{"compound": "ordered SnS₁.₈Se₀.₂", "system": "2D sheet, +3% in-plane biaxial strain", "method": "DFT-PBE", "hole mass (harmonic mean over directions) [m_e]": 0.499}
{"compound": "SnGeSi2O8", "space_group": "Immm", "method": "DFT-PBE", "hole mass (harmonic mean over directions) [m_e]": 1.374}
{"compound": "SnTi₂Ba₃O₉", "space_group": "Cmm2, #35", "method": "DFT-PBEsol", "remark": "doubtful", "hole mass (harmonic mean over directions) [m_e]": 1.095}
{"compound": "zinc-blende InP", "space_group": "F-43m", "method": "rSCAN", "hole mass (harmonic mean over directions) [m_e]": 0.163, "lab value": "hole mass = 0.4 m_e (averaged)"}
{"compound": "LiGeNbO₅", "space_group": "Pnma, #62", "system": "[100] axis strained uniaxially by -0.5%", "method": "DFT-PBE", "remark": "doubtful", "hole mass (harmonic mean over directions) [m_e]": 2.563}
{"compound": "GeSe (germanium selenide)", "system": "2D sheet, uniaxial ε = +0.75% along the shortest lattice translation", "method": "revTPSS", "hole mass (harmonic mean over directions) [m_e]": 0.114}
{"compound": "MgTiTa2O8", "space_group": "P2", "method": "DFT-PBEsol", "hole mass (harmonic mean over directions) [m_e]": 2.010, "shear modulus (Hill average) [GPa]": 80.68, "Young's modulus (Hill average) [GPa]": 210.7, "Poisson's ratio (Hill average)": 0.306, "longitudinal speed of sound in a polycrystal [km/s]": 6.368}
{"compound": "TiK₄Se₄", "space_group": "P4̄3m, #215", "method": "DFT-PBE", "hole mass (harmonic mean over directions) [m_e]": 3.100}
{"compound": "Ga₄In₂Se₃S₃", "system": "2D sheet, uniaxial ε = +6% along the shortest lattice translation", "method": "r²SCAN+D3(BJ)", "hole mass (harmonic mean over directions) [m_e]": 3.011}
{"compound": "ordered GeS₀.₁₂₅Se₀.₃₇₅Te₀.₅", "space_group": "Pm, #6", "system": "uniaxial ε_[010] = +2.4%, ε⊥ = 0", "method": "DFT (LDA)", "hole mass (harmonic mean over directions) [m_e]": 0.352}
{"compound": "PbBi₂NiO₆", "space_group": "R3, #146", "method": "PBE+U", "hole mass (harmonic mean over directions) [m_e]": 2.289, "largest spin moment on one atom [μB]": 1.751}
{"compound": "ordered PbSe₀.₅Te₀.₅", "space_group": "Pm, #6", "system": "(010) in-plane biaxial strain of +1.5%", "method": "DFT-r2SCAN", "hole mass (harmonic mean over directions) [m_e]": 0.183, "mean in-plane stress, positive in tension [GPa]": 0.875}
{"compound": "TlAu7O4", "space_group": "C2/m", "method": "DFT-PBE", "hole mass (harmonic mean over directions) [m_e]": 0.428}
{"compound": "ordered Mg₀.₅Zn₀.₅SiN₂", "space_group": "Pc, #7", "method": "RPBE", "hole mass (harmonic mean over directions) [m_e]": 1.172}
{"compound": "ordered Sn₀.₇₅Ge₀.₂₅O₂", "space_group": "Pmmm, #47", "system": "(001) plane strained biaxially by -1.5%, remaining dimensions unchanged", "method": "DFT-PBEsol", "hole mass (harmonic mean over directions) [m_e]": 1.502, "mean in-plane stress, positive in tension [GPa]": -9.435}
{"compound": "HgZnH₃F", "space_group": "Amm2, #38", "method": "PBE+D3(BJ)", "hole mass (harmonic mean over directions) [m_e]": 0.496}
{"compound": "ordered GeZr₀.₅Hf₀.₅O₃", "space_group": "Amm2, #38", "system": "with the lattice vectors of Ge₂ZrTiO₆", "method": "DFT-r2SCAN", "hole mass (harmonic mean over directions) [m_e]": 0.760}
{"compound": "cubic barium zirconate", "method": "DFT-PBEsol", "remark": "doubtful", "hole mass (harmonic mean over directions) [m_e]": 1.204}
{"compound": "Al₂ScYN₄", "space_group": "Pmm2, #25", "system": "(100) plane strained biaxially by -2.25%, remaining dimensions unchanged", "method": "LAK", "hole mass (harmonic mean over directions) [m_e]": 0.496}
{"compound": "PbCaZr2O6", "space_group": "I-42m", "method": "SCAN", "hole mass (harmonic mean over directions) [m_e]": 1.356}
{"compound": "pyrochlore Mn₂Y₂O₇", "method": "vdW-DF-cx", "hole mass (harmonic mean over directions) [m_e]": 1.939, "largest spin moment on one atom [μB]": 2.755}
{"compound": "Pt₃Cs₂S₂Se₂", "space_group": "Fmm2, #42", "method": "DFT-PBEsol", "hole mass (harmonic mean over directions) [m_e]": 1.011}
{"compound": "OsSb2", "space_group": "Pnnm", "system": "+1% uniaxial strain along [100]", "method": "DFT-PBEsol", "remark": "doubtful: the gap is so narrow that the bands may be inverted", "hole mass (harmonic mean over directions) [m_e]": 0.412}
{"compound": "AlCl₃ (aluminum chloride)", "system": "2D sheet, -1% in-plane biaxial strain", "method": "DFT-r2SCAN", "remark": "doubtful", "hole mass (harmonic mean over directions) [m_e]": 1.883}
{"compound": "W4Se7Te", "space_group": "P3m1", "system": "-1.5% biaxial strain in the (0001) plane", "method": "DFT-PBE", "hole mass (harmonic mean over directions) [m_e]": 1.403}
{"compound": "BaNCTeCl", "space_group": "P2₁/m, #11", "system": "(100) in-plane biaxial strain of +2.4%", "method": "DFT-PBE", "remark": "doubtful", "hole mass (harmonic mean over directions) [m_e]": 1.785}
{"compound": "InS (indium monosulfide)", "system": "2D sheet, εyy = +1.5%, other strain components zero, y in-plane and ⊥ shortest lattice vector", "method": "DFT-PBEsol", "remark": "doubtful", "hole mass (harmonic mean over directions) [m_e]": 3.189}
{"compound": "Li₂GeS₃ (lithium metathiogermanate)", "space_group": "Cmc2₁, #36", "method": "DFT (LDA)", "hole mass (harmonic mean over directions) [m_e]": 0.652}
{"compound": "ordered Ga₀.₈Al₀.₂As₀.₂P₀.₂Sb₀.₆", "space_group": "Cm, #8", "method": "DFT-r2SCAN", "hole mass (harmonic mean over directions) [m_e]": 0.127}
{"compound": "BaPbW2O8", "space_group": "I-4", "method": "DFT-PBEsol", "remark": "doubtful", "hole mass (harmonic mean over directions) [m_e]": 2.801}
{"compound": "ordered GaSe₀.₅S₀.₅", "space_group": "P6₃mc, #186", "system": "(0001) in-plane biaxial strain of -0.75%", "method": "revPBE+D3", "hole mass (harmonic mean over directions) [m_e]": 0.334, "energy relative to the unstrained cell [meV/atom]": 1.126, "mean in-plane stress, positive in tension [GPa]": -0.915}
{"compound": "w-boron nitride", "space_group": "P6₃mc, #186", "system": "[11̄00] axis strained uniaxially by +1.2%", "method": "GLLB-SC", "hole mass (harmonic mean over directions) [m_e]": 0.711}